Calculated properties

| Formula | Case | Theory | Remark | σ<sub>peak</sub> (O K-edge absorption, 1st of 3 peaks) [Mb] | Oxygen K-edge photoabsorption cross section at peak 2 of 3 [Mb] | O K-edge absorption cross section at the 3rd of 3 peaks [Mb] |
|---|---|---|---|---|---|---|
| amorphous-phase InGaZnO<sub>4</sub> | O atom (neighbours Ga at 1.86 Å (which has 4 O), In at 2.06 Å (5 O), In at 2.21 Å (6 O)), lower-energy rearrangement of defect-free quenched sample 8, with a broadening of 1 eV, photon energies calibrated to the peak measured for ZnO | LAK with a full core hole on r2SCAN geometries | not checked against measurements; a learned potential made the glass | 0.83 | 1.10 | 0.47 |